Ru(0001)/Ti(0001) coincidence interface with a solute P atom, one solute per 1.01 nm² of interface, lattice-matched at 16:13 surface cells with a 13.9° twist, mismatch strain of 2.2% and 2.2% taken up by Ti | r2SCAN meta-GGA (remark: this method missed its lab check; an idealized interface, with no sites tried inside the Ti; a lower structure may exist; the conductor would break within itself first) | Rice-Wang change in the work of separation per solute atom (negative if embrittling) (solute on the Ru fracture surface): -1.06 eV | change in the work of separation per area (solute on the Ru fracture surface): -0.17 J/m²
Ti at the W Σ3 (112) symmetric tilt GB with [1-10] tilt axis (bcc), one segregated atom for every 0.74 nm² of boundary | DFT (PBEsol) (remark: only its sign in r2SCAN was checked against measurements) | Rice-Wang change in the work of separation per solute atom (negative if embrittling) (solute at its most stable site on either fracture surface): -0.46 eV
Cu-for-Ta substitution at the (11-22) twin interface in WC-type TaN, one segregated atom for every 0.84 nm² of boundary | DFT (PBEsol) (remark: not checked against measurements) | Rice-Wang change in the work of separation per solute atom (negative if embrittling) (solute at its most stable site on either fracture surface): -0.92 eV
interstitial O in the coincidence interface of θ-CuAl2(001), terminated by Al, with WC-type TaN(0001), terminated by Ta, one solute per 1.08 nm² of interface, lattice-matched at 3:15 surface cells with a 15° twist, mismatch strain of 0.1% and -3.7% taken up by TaN | RPBE (remark: the same calculation in r2SCAN missed its lab check; an idealized interface, with no sites tried inside the TaN; the conductor would break within itself first; the fracture surfaces are metastable) | Rice-Wang change in the work of separation per solute atom (negative if embrittling) (solute on the TaN fracture surface): -0.98 eV
hydrogen atom in an interstitial hole at the Σ5 (310)[001] symmetric tilt coincidence-site-lattice boundary in CsCl-structure IrAl, one segregated atom for every 0.85 nm² of boundary | DFT (PBEsol) (remark: not checked against measurements; on the faces it's nearly two separate defects) | Rice-Wang change in the work of separation per solute atom (negative if embrittling) (solute at its most stable site on either fracture surface): -0.97 eV
Zr substituted for Al at the (211) twin boundary of θ-phase CuAl2, one segregated atom for every 0.74 nm² of boundary | RPBE (remark: not checked against measurements) | Rice-Wang change in the work of separation per solute atom (negative if embrittling) (solute left where the cleavage finds it): 1.11 eV
Ni on the Si site at the (112)[1-10] symmetric tilt grain boundary in C11b MoSi2, one segregated atom for every 0.82 nm² of boundary | r2SCAN meta-GGA (remark: not checked against measurements) | Rice-Wang change in the work of separation per solute atom (negative if embrittling) (solute at its most stable site on either fracture surface): 0.30 eV | change in the work of separation per area (solute at its most stable site on either fracture surface): 0.06 J/m² | free-surface segregation energy from a substitutional site in bulk MoSi2 (negative if bound) (solute at its most stable site on either fracture surface): -0.86 eV
substitutional Cl on the N site at the Σ5 (210)/[001] STGB of rock-salt TiN, one segregated atom for every 0.80 nm² of boundary | r2SCAN meta-GGA (remark: not checked against measurements; may not be fully relaxed) | Rice-Wang change in the work of separation per solute atom (negative if embrittling) (solute left where the cleavage finds it): -1.48 eV | change in the work of separation per area (solute left where the cleavage finds it): -0.30 J/m² | free-surface segregation energy from a substitutional site in bulk TiN (negative if bound) (solute left where the cleavage finds it): -4.19 eV
vanadium at the coincidence-lattice interface of copper (111) with the tantalum-terminated (0001) face of WC-type TaN, one solute per 0.66 nm² of interface, lattice-matched at 4:3 surface cells with a 30° twist, mismatch strain of -0.6% and -0.6% taken up by TaN | DFT (PBEsol) (remark: the same calculation in r2SCAN missed its lab check; an idealized interface, with no sites tried inside the TaN; the conductor would break within itself first) | Rice-Wang change in the work of separation per solute atom (negative if embrittling) (solute on the TaN fracture surface): 0.57 eV
Al substituting for Ni at the Σ3 (111)[1-10] symmetric tilt grain boundary in fluorite NiSi2, one solute atom per 0.88 nm² | r2SCAN meta-GGA (remark: not checked against measurements; a lower, rearranged form isn't counted) | Rice-Wang change in the work of separation per solute atom (negative if embrittling) (solute at its most stable site on either fracture surface): 0.66 eV | change in the work of separation per area (solute at its most stable site on either fracture surface): 0.12 J/m² | free-surface segregation energy from a substitutional site in bulk NiSi2 (negative if bound) (solute at its most stable site on either fracture surface): -0.81 eV
Ti in place of an interfacial Al atom in the Al3Sc(111)/Ru(0001) coincidence cell, one solute per 0.87 nm² of interface, lattice-matched at 3:13 surface cells with a 16.1° twist, mismatch strain of 2.7% and 2.7% taken up by Ru | DFT (PBEsol) (remark: the same calculation in r2SCAN missed its lab check; an idealized interface, with no sites tried inside the Ru; the conductor would break within itself first) | Rice-Wang change in the work of separation per solute atom (negative if embrittling) (solute on the Al3Sc fracture surface): 0.62 eV
Nb at the hcp Ru (21-31) twin grain boundary, one segregated atom for every 0.93 nm² of boundary | r2SCAN meta-GGA (remark: only its sign was checked against measurements; the host has moments that may be an artifact) | Rice-Wang change in the work of separation per solute atom (negative if embrittling) (solute at its most stable site on either fracture surface): -0.04 eV | change in the work of separation per area (solute at its most stable site on either fracture surface): -0.01 J/m²
copper at the coincidence-lattice interface of iridium (111) with the nitrogen-terminated (0001) face of WC-type TaN, one solute per 1.02 nm² of interface, lattice-matched at 16:13 surface cells with a 13.9° twist, mismatch strain of 2.7% and 2.7% taken up by TaN | r2SCAN meta-GGA (remark: this method missed its lab check; an idealized interface, with no sites tried inside the TaN; the fracture surfaces are metastable) | Rice-Wang change in the work of separation per solute atom (negative if embrittling) (solute on the TaN fracture surface): 1.00 eV | change in the work of separation per area (solute on the TaN fracture surface): 0.16 J/m²
palladium at the coincidence-lattice interface of rhodium (111) with the oxygen-terminated (0001) face of α-quartz SiO2, one solute per 0.81 nm² of interface, lattice-matched at 13:4 surface cells with a 13.9° twist, mismatch strain of -1.5% and -1.5% taken up by SiO2 | RPBE (remark: the same calculation in r2SCAN missed its lab check; an idealized interface, with no sites tried inside the SiO2; the fracture surfaces are metastable; the bare oxygen-rich face may have a lower form) | Rice-Wang change in the work of separation per solute atom (negative if embrittling) (solute on the Rh fracture surface): -0.58 eV
aluminum at the coincidence-lattice interface of molybdenum (110) with the nitrogen-terminated (0001) face of WC-type TaN, one solute per 1.05 nm² of interface, lattice-matched at 15:14 surface cells with a 0.4° twist, mismatch strain of 1.4% and -0.7% taken up by TaN | r2SCAN meta-GGA (remark: this method missed its lab check; an idealized interface, with no sites tried inside the TaN; the fracture surfaces are metastable) | Rice-Wang change in the work of separation per solute atom (negative if embrittling) (solute on the Mo fracture surface): -0.92 eV | change in the work of separation per area (solute on the Mo fracture surface): -0.14 J/m²
In at the coincidence interface of Rh(111) with Al-terminated α-Al2O3(0001), one solute atom per 0.75 nm², matched at 3:1 surface cells, rotated by 30°, Al2O3 strained by -2.2% and -2.2% | RPBE (remark: the same calculation in r2SCAN missed its lab check; an idealized interface, with no sites tried inside the Al2O3; the cell's two interfaces act on each other across the thin layer; a lower structure may exist; a lower, rearranged form isn't counted) | Rice-Wang change in the work of separation per solute atom (negative if embrittling) (solute on the Rh fracture surface): -1.02 eV